Simulation summary

| Compound | Symmetry | Case | Method | Volume [Å³ per atom] |
|---|---|---|---|---|
| cubic Mo3W5 intermetallic | Im-3m | - | DFT (r2SCAN) | 16 |
| In2GaBNP3 | P1 | -2% biaxial strain in the (010) plane | DFT-PBEsol | 17 |